Simulation summary

1. FeCo3 (P4/mmm, No. 123), at the lattice parameters of FeRu3: r²SCAN calculated bandgap energy 0.00 eV
2. C9H7N3OTe (P-1, No. 2): LC-ωPBE calculated min. direct gap 8.445 eV
3. Cd2Sn2Se3Te (P4mm, No. 99): PET-OMAD-S (machine-learned potential) ΔHf -0.40 eV per atom
4. InGa3N4 (Pmm2, No. 25): r²SCAN Hill shear modulus 92.57 GPa, VRH Young's modulus 237.0 GPa, isotropic Poisson ratio (VRH) 0.280, empirical-model Hv 13.98 GPa, longitudinal sound velocity vl (polycrystalline) 6.899 km/s